Calculated properties

Ta (tantalum) [Im-3m], Ti_Ta at the unstable stacking fault along the 1/2[1-11] slip path on (110) / r²SCAN (remark: not checked against measurements) / segregation energy at the site closest to the fault plane (negative = bound) -0.126 eV / change in fault energy per 1% of sites, estimated for a dilute random solid solution -6.5 mJ/m²
RhAl (rhodium aluminide) [Pm-3m], free-standing (110) nanofilm (thickness 2.32 nm), 11 atomic layers, 300 K, current along [001] / PBEsol on rescaled r²SCAN geometries (remark: not checked against measurements) / width-normalized ballistic conductance at ΔEF = -0.2 eV 14.5 G₀/nm / width-normalized ballistic conductance at ΔEF = -0.1 eV 15.3 G₀/nm / width-normalized ballistic conductance at ΔEF = +0.1 eV 15.9 G₀/nm / width-normalized ballistic conductance at ΔEF = +0.2 eV 16.3 G₀/nm
excess Si atom in non-crystalline W2N, relaxed from the largest voids, mean over sites / r²SCAN (remark: not checked against measurements; a learned potential made the glass; the glass settled further at some sites) / dissolution energy relative to bulk Si 0.30 eV
dissociation of CO2* into CO* and O* on the Si-terminated (112) surface of tetragonal MoSi2 precovered with 7.3 O atoms/nm², 1.24 nm² cell / harmonic transition-state theory on rev-vdW-DF2 (remark: this method missed its lab check on clean surfaces' barriers; the surface itself rearranges; the layer rearranges into a lower form than its reference; the layer has a lower arrangement that the search missed; counts from the reactant's rearranged layer; the top may be too high, as its layer is in a higher form than the reactant's; may include a further rebuilding of the surface; only an estimate, as no saddle converged) / lg(k_fwd/s⁻¹) at 200 °C 2.2 / lg(k_fwd/s⁻¹) at 300 °C 4.1 / lg(k_fwd/s⁻¹) at 400 °C 5.4 / log10 of the reverse rate coefficient in s⁻¹ per surface site at 300 °C, for unit coverages of the reacting species -3.2
monoclinic HfO2(-111) hydroxylated to 2.3 bridged and 2.3 terminal OH groups/nm², C atom (in C12H30HfN3; bonded to 2 H, N and C; one of 5 alike) of the adsorbed product of the step O-H* + Hf(NEt2)4 → O-Hf(NEt2)3* + HNEt2, coverage 0.76 per nm² / r²SCAN+rVV10 (remark: the product may have lower forms) / carbon–hydrogen bond length 1.10 Å / carbon–nitrogen bond length 1.47 Å / interatomic distance between bonded C atoms 1.53 Å / vertical position with respect to the top non-H surface atom prior to adsorption 2.9 Å
gas-phase dissociative electron attachment e⁻ + NbMe3 → NbMe2 + CH3⁻ / ωB97M-V//ωB97X-D3(BJ) (remark: not checked against measurements) / Eth (thermochemical, 0 K) 2.74 eV
Mo [Im-3m], free-standing 0.63 nm thick (100) film, 4 atomic layers, with 10.1 H atoms/nm² adsorbed in an ordered layer on the top face, 300 K, current along [011] / r²SCAN (remark: not checked against measurements) / width-normalized ballistic conductance at ΔEF = -0.2 eV 9.31 G₀/nm / width-normalized ballistic conductance at ΔEF = -0.1 eV 8.80 G₀/nm / width-normalized ballistic conductance at ΔEF = +0.1 eV 7.82 G₀/nm / width-normalized ballistic conductance at ΔEF = +0.2 eV 7.18 G₀/nm
the reaction Ta(N(CH3)2)5(g) + 2 SiH3N(CH3)2(g) → TaSi2(s) + 2 CH3NCH2(g) + 5 HCN(g) + 13/2 H2(g) + 5 CH4(g) / ωB97M-V with measured sublimation enthalpies and rev-vdW-DF2's formation energy of the solid (remark: this method missed its lab check) / ΔH_298K for the reaction 6.45 eV